First-principles data

Crystal	Case	Functional	Remark	Result
bare tetragonal W2N(001), of the β-Mo2N type	reaction aniline → NHPh* + H* (by N-H scission, on the surface's metal atoms), supercell area 1.46 nm², p_gas = 10 Pa	transition-state theory on r²SCAN+rVV10	this method missed its lab check on sticking probabilities; assumes that the H is carried off; the slab has a lower form; with estimated vibrations	log10 of the net rate per site in s⁻¹, ignoring competing reactions (150 °C) 3.0; log10 of the net rate per site in s⁻¹, ignoring competing reactions (250 °C) 4.2; log10 of the net rate per site in s⁻¹, ignoring competing reactions (350 °C) 4.3; log10 of the net rate per site in s⁻¹, ignoring competing reactions (450 °C) 4.3
bare (110) face of tungsten	(cyclopentadienyl)tris(dimethylamido)hafnium adsorbed on a full inhibitor layer of CF3COOH (bound by CF3COOH → C2OF3* + O* + ½ H2; 3.4 per nm²), 1.48 nm² of surface per supercell	transition-state theory on r²SCAN+rVV10	not checked against measurements; the adsorbed precursor is ionized, so this holds only at about one per cell; with estimated vibrations	Arrhenius activation energy of molecular desorption (250 °C) 1.20 eV; log10 of the prefactor of molecular desorption in s⁻¹ (250 °C) 19.1; log10 of the rate constant of molecular desorption in s⁻¹ (150 °C) 4.8; log10 of the rate constant of molecular desorption in s⁻¹ (250 °C) 7.6; log10 of the rate constant of molecular desorption in s⁻¹ (350 °C) 9.4